Computed values

Compound, Space group, System, Theory, Remark, "E_seg per Mn atom (bulk → relaxed cleavage surface, negative values weaken cohesion) [eV]", Relative change in relaxed work of separation with respect to the pure crystal [%], Griffith work of fracture after relaxation (both fracture surfaces together) [J m⁻²]
tantalum(III) nitride, P-6m2, "cleavage along a (10-10) plane doped with Mn at Ta sites, WC-type structure, 2.95 Mn per nm² or 1 per 4 primitive surface cells, neutral cell, cleaved between planes 1.70 Å apart, N-terminated on one side and Ta-terminated on the other", r²SCAN, "not checked against measurements; r2SCAN probably overstates the clean faces' magnetism; the clean faces are a reconstruction, which may need heat to form", -0.05, -0.6, 4.15